Computed values

| crystal | space group | system | theory | remark | result | expt. |
|---|---|---|---|---|---|---|
| MgMnNb$_{6}$ | Pm$\bar{3}$, cubic | -1.6% axial strain in the [111] direction | PBEsol | - | mean atomic volume 16.7 Å³ per atom | - |
| FePtF6 | R-3 | - | MVS | - | D(E) averaged from about 0.2 eV below to about 0.2 eV above E$_{F}$ 0.317 states/eV per atom; DOS spin polarization near E$_{F}$ -100 %; largest local magnetic moment (spin contribution) 4.092 μB | - |
| wolframite-type MnMoO$_{4}$ | P2/c, monoclinic | cell parameters taken from MgMoO$_{4}$ | r²SCAN | - | lowest photon energy hν with α ≥ 10 μm⁻¹ 1.112 eV; reflectance at 589 nm 30.63 %; optical constant n at 589 nm 2.414; imaginary refractive index (589 nm) 1.504; optical constant n at 193 nm 1.908; imaginary refractive index (193 nm) 1.363 | unstrained MnMoO4 (C2/m): refractive index 2.11 (mean index, strongly birefringent) |
| CrFeIr2 | Pmmm | +1% biaxial strain in the (001) plane | LDA | - | magnetic moment 0.45 μ_B/atom | - |
| Bi$_{4}$Pb$_{4}$Se$_{5}$Te$_{5}$ | Pm, monoclinic | biaxially strained by +2.4% in the (001) plane | HSE06@PBE | - | computed minimum direct band gap 0.887 eV | - |
| CoFeNi$_{2}$ | I4/mmm, tetragonal | biaxially strained by -2.4% in the (001) plane | PBEsol+SOC | - | D(E) averaged from about 0.2 eV below to about 0.2 eV above E$_{F}$ 0.641 states/eV per atom; largest local magnetic moment (spin contribution) 2.658 μB; maximum absolute site-resolved orbital moment m$_{orb}$ 0.071 μB | - |
| AlGaPSb | P$\bar{4}$m2, tetragonal | - | PBEsol | - | mean atomic volume 24.3 Å³ per atom | - |
| FeO$_{4}$Sb | I4$_{1}$md, tetragonal | alternating spin-up and spin-down (001) planes | HSEsol | - | computed minimum direct band gap 2.860 eV; largest local magnetic moment (spin contribution) 4.215 μB | - |
| C12Cl8N4S2 | C2/m | at 2 GPa | rVV10 | - | mean atomic volume 15.0 Å³ per atom | - |
| KNaO$_{4}$Zn$_{3}$ | Cm, monoclinic | biaxially strained by +1.5% in the (001) plane | PBEsol | - | energy relative to the unstrained structure 1.686 meV atom⁻¹; ⟨σ$_{∥}$⟩ (tension positive) 1.431 GPa | - |
| Mo$_{2}$S$_{3}$ | P2$_{1}$/m, monoclinic | biaxially strained by +0.75% in the (001) plane | PBEsol | doubtful: the average over energy may be far from the value at the Fermi level itself, and can even change the other way | D(E) averaged from about 0.2 eV below to about 0.2 eV above E$_{F}$ 0.427 states/eV per atom | - |
| CuPN2 | I-42d | +2.4% biaxial strain in the (001) plane | HSEsol | - | computed minimum direct band gap 3.746 eV; median optical transition energy E$_{med}$ 9.892 eV | - |
| C$_{6}$Cu$_{3}$LiNa$_{2}$ | R32, rhombohedral | cell parameters taken from Na$_{2}$LiAu$_{3}$C$_{6}$ | HSE06 | - | lowest photon energy hν with α ≥ 10 μm⁻¹ 3.619 eV; reflectance at 589 nm 8.603 %; optical constant n at 589 nm 1.830; imaginary refractive index (589 nm) 0.000; optical constant n at 193 nm 1.534; imaginary refractive index (193 nm) 0.796 | - |
| MoS$_{7}$TeW$_{3}$ | P3m1, trigonal | - | GFN1-xTB (tight binding) | doubtful: it relaxed to a cell whose proportions differ from the given one's by over 8% | average electron effective mass 0.89 m₀ | - |
| HfSe$_{4}$Sn | P$\bar{3}$m1, trigonal | biaxially strained by -1% in the (0001) plane | LDA | - | mean atomic volume 23.7 Å³ per atom | - |
| BiNbO$_{4}$ | P2/c, monoclinic | - | MACE-MPA-0 (machine-learned potential) | - | bulk modulus 115 GPa | - |
| KNa2VO4 | I-42m | - | SCAN | - | computed bandgap 4.39 eV | - |
| BaPbHf2O6 | Pmm2 | +6.75% shear strain between [001] and [010] | r²SCAN | doubtful | direction-averaged hole mass m$_{h}$ (harmonic mean) 1.631 m₀ | - |
| ordered W$_{0.75}$Mo$_{0.25}$O$_{3}$ | I4mm, tetragonal | +2.4% [100] uniaxial strain, lateral dimensions fixed | TASK | - | lowest photon energy hν with α ≥ 10 μm⁻¹ 2.317 eV; reflectance at 589 nm 23.57 %; optical constant n at 589 nm 2.858; optical constant n at 193 nm 1.320; imaginary refractive index (193 nm) 1.132 | - |
| InO$_{3}$Sb | Pnma, orthorhombic | sheared by +2.4% between the [010] and [001] axes | evGW0@r2SCAN | - | computed bandgap 3.10 eV | - |
| Cl$_{2}$Co | Fm$\bar{3}$m, cubic | - | MS2 | not the ground state | magnetic moment 1.00 μ_B/atom | - |
| Co$_{2}$Ge$_{3}$Hf$_{2}$Si | Amm2, orthorhombic | - | PET-OMat-S (machine-learned potential) | - | E$_{f}$ -0.39 eV atom⁻¹ | - |
| AlCd$_{2}$Cu$_{5}$ | I4/mmm, tetragonal | - | MACE-MPA-0 (machine-learned potential) | - | E$_{f}$ -0.04 eV atom⁻¹ | - |
| FeLuZn$_{4}$ | F$\bar{4}$3m, cubic | - | PBEsol | - | mean atomic volume 14.6 Å³ per atom | - |
| CoNbRuTi | F$\bar{4}$3m, cubic | - | PET-OMat-S (machine-learned potential) | not the ground state | longitudinal sound velocity v$_{l}$ (polycrystalline) 5.588 km/s; polycrystalline shear wave velocity 2.528 km/s; Debye characteristic temperature from elastic data 345.7 K | - |
| O$_{2}$S$_{2}$SnSr$_{2}$ | C2/m, monoclinic | - | MACE-MPA-0 (machine-learned potential) | - | shear modulus (VRH average) 24.72 GPa; VRH-averaged elastic modulus E 64.27 GPa; Poisson's ratio (Hill) 0.300; longitudinal sound velocity v$_{l}$ (polycrystalline) 4.339 km/s; polycrystalline shear wave velocity 2.319 km/s; Debye characteristic temperature from elastic data 283.5 K | - |
| MnZnF4 | P1 | - | PBEsol | not the ground state | largest local magnetic moment (spin contribution) 4.330 μB; relative energy vs. Pnc2 ordering -0.017 meV atom⁻¹ | - |
| Zr2VS4Se2 | P3m1 | - | r2SCAN+rVV10 | - | magnetic moment 0.11 μ_B/atom | - |
| PtTa | Pm$\bar{3}$m, cubic | - | AM05 | - | reflectance at 589 nm 80.27 %; optical constant n at 589 nm 0.662; imaginary refractive index (589 nm) 3.263; optical constant n at 193 nm 1.776; imaginary refractive index (193 nm) 2.821 | - |
| Mn$_{2}$N | Pnnm, orthorhombic | - | MS2 | - | D(E) averaged from about 0.2 eV below to about 0.2 eV above E$_{F}$ 0.543 states/eV per atom; DOS spin polarization near E$_{F}$ -14.55 %; largest local magnetic moment (spin contribution) 2.418 μB | Mn2N (orthorhombic, Pbcn): ordered moment 1.6 μB (for Mn, 120 K) |
| thortveitite-type As$_{2}$Mn$_{2}$O$_{7}$ | - | in the ferromagnetic phase | LDA+U | - | magnetic moment 0.91 μ_B/atom | - |
| AuNb$_{6}$Pd$_{3}$ | Amm2, orthorhombic | - | PET-OMat-S (machine-learned potential) | - | E$_{f}$ -0.23 eV atom⁻¹ | - |